First-principles data

r2SCAN+rVV10 gives the band of the symmetric C-H stretch of CH3 bonded to Si (2 modes per cell) at the reacting site after the step O-H* + SiMe3(OEt) → O-SiMe2(OEt)* + CH4 on α-cristobalite SiO₂(101) surface with 4.9 single silanol groups per nm² (slab model with a cell area of 1.6 nm²) (remark: not checked against measurements; the product may have lower forms) an integrated IR absorption intensity per cell, polarised along the surface normal of 3.9 km/mol.